First-principles data

crystal	symmetry	theory	result
Rb2LiPdBr6	#166	r2SCAN+rVV10	mean Bader basin volume V_Bader of Rb 28.5 Å^3; mean Bader basin volume V_Bader of Li 3.7 Å^3; mean Bader basin volume V_Bader of Pd 15.1 Å^3; mean Bader basin volume V_Bader of Br 35.2 Å^3
WRu2Ir	#38	DFT (r2SCAN)	mean Bader basin volume V_Bader of W 12.7 Å^3; mean Bader basin volume V_Bader of Ru 14.0 Å^3; mean Bader basin volume V_Bader of Ir 16.0 Å^3
K2TlCaCl6	P21/c	r2SCAN+rVV10	mean Bader basin volume V_Bader of K 21.2 Å^3; mean Bader basin volume V_Bader of Tl 23.0 Å^3; mean Bader basin volume V_Bader of Ca 13.0 Å^3; mean Bader basin volume V_Bader of Cl 34.5 Å^3
Ba2As2Se5	#9	r2SCAN+rVV10	mean Bader basin volume V_Bader of Ba 29.1 Å^3; mean Bader basin volume V_Bader of As 21.6 Å^3; mean Bader basin volume V_Bader of Se 35.6 Å^3
Rb2SnBr2Cl2	#139	r2SCAN+rVV10	mean Bader basin volume V_Bader of Rb 31.2 Å^3; mean Bader basin volume V_Bader of Sn 20.7 Å^3; mean Bader basin volume V_Bader of Br 48.6 Å^3; mean Bader basin volume V_Bader of Cl 32.7 Å^3
Li3RuO4	P2/c	DFT (r2SCAN)	mean Bader basin volume V_Bader of Li 2.9 Å^3; mean Bader basin volume V_Bader of Ru 9.8 Å^3; mean Bader basin volume V_Bader of O 13.1 Å^3
Au8Ge2Bi	C2/m	DFT (r2SCAN)	mean Bader basin volume V_Bader of Au 21.0 Å^3; mean Bader basin volume V_Bader of Ge 15.0 Å^3; mean Bader basin volume V_Bader of Bi 23.7 Å^3
Na4TaN3	#73	DFT (r2SCAN)	mean Bader basin volume V_Bader of Na 9.2 Å^3; mean Bader basin volume V_Bader of Ta 13.4 Å^3; mean Bader basin volume V_Bader of N 22.3 Å^3
C8H20O4P2Se5	#2	r2SCAN+rVV10	mean Bader basin volume V_Bader of C 9.2 Å^3; mean Bader basin volume V_Bader of H 7.0 Å^3; mean Bader basin volume V_Bader of P 9.1 Å^3; mean Bader basin volume V_Bader of O 14.3 Å^3; mean Bader basin volume V_Bader of Se 34.3 Å^3
C20H14S2	#14	r2SCAN+rVV10	mean Bader basin volume V_Bader of C 10.2 Å^3; mean Bader basin volume V_Bader of H 6.4 Å^3; mean Bader basin volume V_Bader of S 28.0 Å^3
TiSb3S8	#166	r2SCAN+rVV10	mean Bader basin volume V_Bader of Ti 9.1 Å^3; mean Bader basin volume V_Bader of Sb 16.7 Å^3; mean Bader basin volume V_Bader of S 26.9 Å^3
CsBaTaSe4	#11	r2SCAN+rVV10	mean Bader basin volume V_Bader of Cs 39.6 Å^3; mean Bader basin volume V_Bader of Ba 28.0 Å^3; mean Bader basin volume V_Bader of Ta 15.8 Å^3; mean Bader basin volume V_Bader of Se 40.4 Å^3
Bi2Te2BrCl	P3m1	r2SCAN+rVV10	mean Bader basin volume V_Bader of Bi 25.7 Å^3; mean Bader basin volume V_Bader of Te 41.6 Å^3; mean Bader basin volume V_Bader of Br 37.5 Å^3; mean Bader basin volume V_Bader of Cl 32.0 Å^3
Mg3IrAg2	#65	DFT (r2SCAN)	mean Bader basin volume V_Bader of Mg 5.7 Å^3; mean Bader basin volume V_Bader of Ir 31.0 Å^3; mean Bader basin volume V_Bader of Ag 26.3 Å^3
Mg7SBr12	#148	r2SCAN+rVV10	mean Bader basin volume V_Bader of Mg 5.9 Å^3; mean Bader basin volume V_Bader of S 31.1 Å^3; mean Bader basin volume V_Bader of Br 36.2 Å^3
Yb (ytterbium)	#229	DFT (r2SCAN)	mean Bader basin volume V_Bader of Yb 33.7 Å^3